DFT results

Within DFT (r2SCAN), AgNa2KO2 in Pnnm is found to have a size of the O NMR quadrupolar coupling CQ of 5.25 MHz and a highest ν_NQR(O) of 1.56 MHz. RbAsBrF3 in P-1 was studied in DFT (r2SCAN), where its size of the As NMR quadrupolar coupling CQ equals 175 MHz, its highest ν_NQR(As) equals 87.7 MHz, its Vzz(Br) equals -8.42 ×10²¹ V/m², its η of the EFG at Br equals 0.22, its size of the Br NMR quadrupolar coupling CQ equals 62.9 MHz and its highest ν_NQR(Br) equals 31.7 MHz. Zr2MnNa2Te6 in C2/m was studied in r2SCAN+rVV10, where its size of the Mn NMR quadrupolar coupling CQ equals 6.16 MHz, its highest ν_NQR(Mn) equals 1.75 MHz, its Vzz(Zr) equals -1.91 ×10²¹ V/m², its η of the EFG at Zr equals 0.23, its size of the Zr NMR quadrupolar coupling CQ equals 8.15 MHz and its highest ν_NQR(Zr) equals 2.42 MHz. Within r2SCAN+rVV10, C11H11BrN2O2S in P-1 is found to have a size of the Br NMR quadrupolar coupling CQ of 601 MHz and a highest ν_NQR(Br) of 301 MHz. CdFeS2O8 in C2/m was studied in r2SCAN+U, where its size of the S NMR quadrupolar coupling CQ equals 1.20 MHz and its highest ν_NQR(S) equals 0.688 MHz. Within DFT (r2SCAN), Cr3RbS3 in P63/m is found to have a size of the Cr NMR quadrupolar coupling CQ of 9.48 MHz, a highest ν_NQR(Cr) of 5.22 MHz, a Vzz(S) of -2.16 ×10²¹ V/m², a η of the EFG at S of 0.23, a size of the S NMR quadrupolar coupling CQ of 3.63 MHz and a highest ν_NQR(S) of 1.83 MHz. chalcopyrite InGaP2 in I-42d was studied in DFT (r2SCAN), where its size of the Ga NMR quadrupolar coupling CQ equals 2.68 MHz, its highest ν_NQR(Ga) equals 1.34 MHz, its Vzz(P) equals -0.37 ×10²¹ V/m² and its η of the EFG at P equals 0.05. Within DFT (r2SCAN), Bi6SbO12 in R-3 is found to have a size of the Sb NMR quadrupolar coupling CQ of 25.7 MHz and a highest ν_NQR(Sb) of 7.71 MHz. Within DFT (r2SCAN), lanthanum(III) sulfate (La2(SO4)3) in R-3c is found to have a size of the S NMR quadrupolar coupling CQ of 0.538 MHz and a highest ν_NQR(S) of 0.269 MHz. Within r2SCAN+rVV10, Ga2CaTe4 in I422 is found to have a size of the Ga NMR quadrupolar coupling CQ of 4.31 MHz, a highest ν_NQR(Ga) of 2.19 MHz, a Vzz(Te) of -34.1 ×10²¹ V/m² and a η of the EFG at Te of 0.38. Mo5V2Ti in I4/mmm was studied in DFT (r2SCAN), where its size of the V NMR quadrupolar coupling CQ equals 0.152 MHz and its highest ν_NQR(V) equals 0.030 MHz. InHgPuSb in Pmmm was studied in r2SCAN+rVV10, where its size of the Sb NMR quadrupolar coupling CQ equals 453 MHz and its highest ν_NQR(Sb) equals 134 MHz.